Simulation summary

crystal	functional	remark	result
isolated Mo adatom on Cu(100) whose top layer contains Ir at a fraction of 1/4	r2SCAN+rVV10	not checked against measurements; a lower route may have been missed; the adatom is metastable, as it's lower once it enters or rearranges the surface; functionals disagree on its spin; the added element's arrangement is assumed	lowest hopping diffusion barrier 0.927 eV; activation barrier for atomic exchange between the adatom and the surface layer 0.443 eV
isolated Ru adatom on Ru(0001) with 0.25 ML of In substituted into the surface layer	PBEsol	not checked against measurements; the added element's arrangement is assumed	lowest hopping diffusion barrier 1.445 eV
individual copper atom adsorbed on the (111) surface of iridium under an equibiaxial compressive strain of 3%	r2SCAN+rVV10	not checked against measurements	lowest hopping diffusion barrier 0.151 eV
one Ru atom adsorbed on the W(110) slab with an applied equibiaxial tensile strain of 1.5%	RPBE	not checked against measurements	lowest hopping diffusion barrier 0.802 eV
isolated Mo adatom on Mo(110) with 0.25 ML of Al substituted into the surface layer	r2SCAN+rVV10	not checked against measurements; the added element's arrangement is assumed	lowest hopping diffusion barrier 1.259 eV
individual molybdenum atom on otherwise adsorbate-free silicon (100) with rows of buckled dimers forming a p(2×2) structure	PBEsol	the same calculation in r2SCAN+rVV10 missed its lab check on barriers; it lies within the top layers, so is no ordinary adatom; probably depends on the cell's size; assumes that the spin changes freely along the path	lowest hopping diffusion barrier 2.307 eV
single Au atom adsorbed on Ta(110)	RPBE	the same calculation in r2SCAN+rVV10 missed its lab check on barriers	lowest hopping diffusion barrier 0.341 eV
a single Ru adatom on two layers of pseudomorphic Ni on Co(0001)	RPBE	not checked against measurements; the added element's arrangement is assumed	lowest hopping diffusion barrier 0.083 eV